Relaxed structures from a DFT study of these cases:
- HfI4 adsorbed on a full inhibitor layer of aniline (bound by aniline → C6H6N* + ½ H2; 2.7 per nm²) on bare W(110)
- the reaction HfI4 → HfI3* + I* at a full inhibitor layer of aniline (bound by aniline → C6H6N* + ½ H2; 2.7 per nm²) on bare W(110)
- the reaction [C6H6N]* + HfI4 → I* + [C6H6N]HfI3* at a full inhibitor layer of aniline (bound by aniline → C6H6N* + ½ H2; 2.7 per nm²) on bare W(110)
- HfI4 adsorbed on a full inhibitor layer of aniline (bound by aniline → C6H6N* + ½ H2; 2.7 per nm²), less one molecule per cell, on bare W(110)
- the reaction HfI4 → HfI3* + I* at a full inhibitor layer of aniline (bound by aniline → C6H6N* + ½ H2; 2.7 per nm²), less one molecule per cell, on bare W(110)

They can include metastable forms and reference structures, such as a clean host or a free molecule. Learned potentials proposed many of the starting structures, and made any amorphous part.

A slab (C18H18HfI4N3W84), relaxed in r2SCAN+rVV10 with the first 42 atoms held:
128
Lattice="12.9382 0 0 -5.9863 11.47 0 0 0 27.5" pbc="T T F"
W 3.862 0.273 6
W 11.586 0.819 6
W 6.373 1.365 6
W 1.159 1.912 6
W 8.883 2.458 6
W 3.669 3.004 6
W -1.545 3.55 6
W 6.179 4.096 6
W 0.965 4.643 6
W 8.69 5.189 6
W 3.476 5.735 6
W -1.738 6.281 6
W 5.986 6.827 6
W 0.772 7.374 6
W 8.497 7.92 6
W 3.283 8.466 6
W -1.931 9.012 6
W 5.793 9.558 6
W 0.579 10.104 6
W -4.635 10.651 6
W 3.09 11.197 6
W 0 0 8.235
W 7.724 0.546 8.235
W 2.51 1.092 8.235
W 10.235 1.639 8.235
W 5.021 2.185 8.235
W -0.193 2.731 8.235
W 7.531 3.277 8.235
W 2.317 3.823 8.235
W 10.042 4.37 8.235
W 4.828 4.916 8.235
W -0.386 5.462 8.235
W 7.338 6.008 8.235
W 2.124 6.554 8.235
W -3.09 7.101 8.235
W 4.635 7.647 8.235
W -0.579 8.193 8.235
W 7.145 8.739 8.235
W 1.931 9.285 8.235
W -3.283 9.832 8.235
W 4.441 10.378 8.235
W -0.772 10.924 8.235
W 3.872 0.278 10.444
W 0.752 7.403 10.438
W 3.286 8.448 10.448
W 0.589 10.106 10.434
W 3.113 11.17 10.418
W 11.592 0.84 10.455
W 6.352 1.361 10.462
W 1.151 1.921 10.526
W 8.893 2.459 10.478
W 3.641 3.013 10.472
W -1.549 3.555 10.457
W 6.194 4.078 10.464
W 0.96 4.652 10.501
W 8.696 5.18 10.471
W 3.45 5.748 10.478
W -1.748 6.294 10.476
W 6 6.815 10.469
W 8.486 7.919 10.492
W -1.933 9.029 10.484
W 5.809 9.556 10.514
W -4.63 10.653 10.511
W 7.858 0.518 12.603
W 10.271 1.69 12.602
W 4.852 4.881 12.623
W -0.407 5.537 12.571
W -3.28 9.823 12.645
W 4.416 10.427 12.575
W 2.625 1.079 12.693
W 5.034 2.173 12.663
W -0.149 2.762 12.693
W 7.53 3.248 12.672
W 10.005 4.328 12.663
W 7.348 5.992 12.677
W 2.048 6.561 12.687
W -3.049 7.144 12.658
W 4.606 7.651 12.688
W -0.598 8.25 12.652
W 1.924 9.249 12.664
W -0.687 10.945 12.703
W 2.329 3.916 12.841
W 7.098 8.711 12.758
W 6.807 11.456 12.825
N 6.269 2.137 14.369
N 2.829 5.556 14.401
N 1.052 3.197 14.458
H 7.454 4.915 14.496
C 4.188 6.063 14.544
C 6.6 0.733 14.558
C -3.769 11.097 14.588
C 1.045 1.801 14.694
C 6.898 7.066 14.743
C 0.057 9.791 14.73
C -5.121 10.447 14.668
C 2.435 10.52 14.707
C 8.015 0.457 14.764
C 2.298 1.084 14.819
C 5.249 5.08 14.779
C 5.736 7.976 14.803
C 1.485 9.446 14.847
C -0.401 11.179 14.845
C 4.389 7.461 14.852
C -0.219 1.175 14.965
C 6.639 5.608 14.965
H -0.625 9.042 15.149
H 7.855 9.454 15.112
H 3.454 10.326 15.059
H -2.985 10.529 15.103
C 6.659 11.235 15.061
H 6.138 2.66 15.235
H 0.633 3.762 15.193
I -2.685 5.739 15.175
H 7.821 7.45 15.225
H 8.614 1.177 15.314
H 11.882 1.79 15.28
H 2.351 5.434 15.293
H 5.872 8.901 15.345
H 4.95 4.25 15.418
H 3.624 8.017 15.376
H 3.041 1.49 15.499
H 1.735 8.591 15.467
H -1.253 11.43 15.469
H 5.812 10.779 15.555
Hf 7.58 5.963 16.945
I 8.244 3.47 17.788
I -3.99 8.179 17.876
I 5.238 6.366 18.242

A slab (C18H18HfI4N3W84), relaxed in r2SCAN+rVV10 with the first 42 atoms held:
128
Lattice="12.9382 0 0 -5.9863 11.47 0 0 0 27.5" pbc="T T F"
W 3.862 0.273 6
W 11.586 0.819 6
W 6.373 1.365 6
W 1.159 1.912 6
W 8.883 2.458 6
W 3.669 3.004 6
W -1.545 3.55 6
W 6.179 4.096 6
W 0.965 4.643 6
W 8.69 5.189 6
W 3.476 5.735 6
W -1.738 6.281 6
W 5.986 6.827 6
W 0.772 7.374 6
W 8.497 7.92 6
W 3.283 8.466 6
W -1.931 9.012 6
W 5.793 9.558 6
W 0.579 10.104 6
W -4.635 10.651 6
W 3.09 11.197 6
W 0 0 8.235
W 7.724 0.546 8.235
W 2.51 1.092 8.235
W 10.235 1.639 8.235
W 5.021 2.185 8.235
W -0.193 2.731 8.235
W 7.531 3.277 8.235
W 2.317 3.823 8.235
W 10.042 4.37 8.235
W 4.828 4.916 8.235
W -0.386 5.462 8.235
W 7.338 6.008 8.235
W 2.124 6.554 8.235
W -3.09 7.101 8.235
W 4.635 7.647 8.235
W -0.579 8.193 8.235
W 7.145 8.739 8.235
W 1.931 9.285 8.235
W -3.283 9.832 8.235
W 4.441 10.378 8.235
W -0.772 10.924 8.235
W 3.874 0.271 10.435
W 0.749 7.393 10.443
W 3.287 8.447 10.438
W 0.587 10.104 10.428
W 3.119 11.175 10.427
W 11.593 0.843 10.462
W 6.364 1.368 10.472
W 1.151 1.92 10.528
W 8.883 2.46 10.486
W 3.649 3.006 10.478
W -1.546 3.565 10.45
W 6.203 4.078 10.462
W 0.974 4.642 10.478
W 8.691 5.188 10.486
W 3.46 5.742 10.48
W -1.764 6.291 10.461
W 5.996 6.815 10.471
W 8.486 7.911 10.49
W -1.93 9.014 10.483
W 5.803 9.552 10.511
W -4.626 10.654 10.491
W 7.851 0.516 12.617
W 10.27 1.683 12.592
W 4.848 4.846 12.631
W -0.432 5.512 12.632
W -0.59 8.21 12.648
W 1.932 9.241 12.641
W -3.28 9.826 12.608
W 4.396 10.406 12.592
W 2.638 1.055 12.708
W 5.032 2.142 12.658
W -0.173 2.799 12.701
W 10.052 4.407 12.656
W 7.312 6.02 12.711
W 2.052 6.552 12.66
W -3.114 7.135 12.749
W 4.616 7.623 12.709
W 7.083 8.748 12.684
W -0.685 10.914 12.692
W 12.809 0.029 12.799
W 7.53 3.243 12.752
W 2.288 3.886 12.829
N 6.185 2.068 14.396
N 1.072 3.038 14.427
N 2.591 5.536 14.387
C 6.538 0.665 14.545
C 1.054 1.631 14.633
C 3.95 5.958 14.571
C -5.102 10.33 14.567
C -3.735 10.972 14.566
C 0.086 9.724 14.676
C 2.437 10.508 14.656
C 7.96 0.418 14.757
C 2.322 0.951 14.822
C 4.858 4.858 14.801
C 6.264 5.18 14.826
C 1.519 9.412 14.786
C -0.429 11.087 14.828
C 6.729 6.531 14.889
C 4.331 7.321 14.892
C 5.738 7.613 14.869
H 7.845 9.288 14.905
C -0.202 1.011 14.97
H 3.461 10.347 15.017
C 6.683 11.081 15.032
H -0.552 8.946 15.103
H -2.967 10.408 15.099
I 9.373 3.504 15.197
H 2.014 5.595 15.231
H 11.915 1.622 15.32
H 5.993 2.552 15.273
H 0.812 3.556 15.269
H 4.473 4.002 15.347
H 6.914 4.443 15.273
Hf -1.307 5.495 15.263
H 8.524 1.095 15.38
H 3.63 7.985 15.378
H 6.023 8.53 15.372
H 1.78 8.566 15.408
H 7.609 6.693 15.497
H 5.834 10.583 15.482
H -1.281 11.295 15.465
H 3.008 1.353 15.561
I -3.006 7.628 15.665
I 0.55 6.858 16.939
I -0.815 3.53 17.385

A slab (C18H18HfI4N3W84), relaxed in r2SCAN+rVV10 with the first 42 atoms held:
128
Lattice="12.9382 0 0 -5.9863 11.47 0 0 0 27.5" pbc="T T F"
W 3.862 0.273 6
W 11.586 0.819 6
W 6.373 1.365 6
W 1.159 1.912 6
W 8.883 2.458 6
W 3.669 3.004 6
W -1.545 3.55 6
W 6.179 4.096 6
W 0.965 4.643 6
W 8.69 5.189 6
W 3.476 5.735 6
W -1.738 6.281 6
W 5.986 6.827 6
W 0.772 7.374 6
W 8.497 7.92 6
W 3.283 8.466 6
W -1.931 9.012 6
W 5.793 9.558 6
W 0.579 10.104 6
W -4.635 10.651 6
W 3.09 11.197 6
W 0 0 8.235
W 7.724 0.546 8.235
W 2.51 1.092 8.235
W 10.235 1.639 8.235
W 5.021 2.185 8.235
W -0.193 2.731 8.235
W 7.531 3.277 8.235
W 2.317 3.823 8.235
W 10.042 4.37 8.235
W 4.828 4.916 8.235
W -0.386 5.462 8.235
W 7.338 6.008 8.235
W 2.124 6.554 8.235
W -3.09 7.101 8.235
W 4.635 7.647 8.235
W -0.579 8.193 8.235
W 7.145 8.739 8.235
W 1.931 9.285 8.235
W -3.283 9.832 8.235
W 4.441 10.378 8.235
W -0.772 10.924 8.235
W 3.881 0.253 10.445
W 3.662 3.014 10.448
W 3.115 11.171 10.414
W 11.589 0.841 10.457
W 6.361 1.374 10.464
W 1.151 1.905 10.498
W 8.887 2.467 10.483
W -1.541 3.559 10.455
W 6.194 4.088 10.475
W 0.96 4.655 10.481
W 8.68 5.175 10.464
W 3.477 5.747 10.471
W -1.742 6.284 10.471
W 5.986 6.812 10.468
W 0.763 7.384 10.48
W 8.485 7.915 10.471
W 3.268 8.446 10.459
W -1.938 9.03 10.492
W 5.806 9.559 10.495
W 0.584 10.09 10.464
W -4.626 10.659 10.501
W 7.849 0.541 12.565
W 10.265 1.695 12.589
W 5.029 2.17 12.632
W 10.049 4.413 12.633
W -0.409 5.505 12.647
W -3.161 7.06 12.605
W 7.093 8.769 12.639
W 4.401 10.439 12.59
W 2.639 1.028 12.673
W -0.131 2.737 12.663
W 2.345 3.824 12.658
W 4.781 4.911 12.7
W 7.279 6.015 12.709
W 2.098 6.501 12.722
W 4.622 7.691 12.695
W -0.638 8.232 12.716
W 1.923 9.216 12.722
W -3.272 9.835 12.689
W 7.517 3.276 12.761
W -0.675 10.933 12.761
W 6.82 11.462 12.801
N 1.21 3.259 14.35
N 6.237 2.178 14.353
C 6.643 0.802 14.524
C 2.575 10.677 14.485
C 8.076 0.577 14.679
C 1.171 1.894 14.658
C 6.004 7.745 14.69
C -3.66 11.206 14.68
C 2.405 1.187 14.816
C 6.104 5.284 14.839
C 3.905 6.449 14.794
C -4.99 10.566 14.785
H 3.626 10.568 14.823
C -0.117 1.287 14.881
C 4.651 5.195 14.876
N 2.508 6.374 14.936
C 6.816 6.533 14.852
C 4.565 7.711 14.893
C 1.693 9.576 14.881
C 0.227 9.884 14.865
C -0.31 11.243 14.882
H 0.733 3.864 15.03
Hf 0.699 7.5 15.135
I -2.568 7.944 15.145
H 6.444 8.656 15.084
C 6.772 11.34 15.059
H -0.938 1.908 15.228
H 6.005 2.656 15.223
I 9.311 3.715 15.179
H -4.963 9.568 15.206
H -2.871 10.688 15.209
H 8.67 1.253 15.277
H 6.635 4.454 15.281
H 2.273 5.445 15.286
H 3.18 1.65 15.416
H 4.059 8.527 15.392
H 4.214 4.408 15.488
H 7.706 6.588 15.472
H 4.871 0.009 15.573
H -0.351 9.34 15.636
H 5.926 10.889 15.558
H 2.061 9.109 15.824
I -0.479 5.18 16.378
I 0.841 8.291 17.982
